Calculated properties

amorphous SiO₂ with 4.1 OH per 100 Å² of surface, reaction O-H* + MoCl5 → O-MoCl4* + HCl at a full inhibitor layer of ethanol (bound by EtOH + OH* → C2H5O* + H2O; 3.4 per nm²), 1.45 nm² of surface per supercell
functional: r2SCAN+rVV10
remark: not checked against measurements; one patch of a glass that a learned potential made; the slab has a lower form
E_TS − E(separated reactants): 1.21 eV
transition-state energy relative to the adsorbed state: 1.83 eV
shift of the transition-state energy by the inhibitor, inhibited less uninhibited surface, each at its best site: 1.62 eV

bare ruthenium(0001), reaction HfCp(NMe2)3 → C11H22HfN3* + H* (by C-H scission; HfCp(NMe2)3 = (cyclopentadienyl)tris(dimethylamido)hafnium) at a full inhibitor layer of 2,2,6,6-tetramethyl-3,5-heptanedione (enol) (bound by Hthd → C11H19O2* + ½ H2; 1.9 per nm²), 1.57 nm² of surface per supercell
functional: rev-vdW-DF2//r2SCAN+rVV10
remark: not checked against measurements
E_TS − E(separated reactants): 1.71 eV
transition-state energy relative to the adsorbed state: 2.31 eV
shift of the transition-state energy by the inhibitor, inhibited less uninhibited surface, each at its best site: 4.04 eV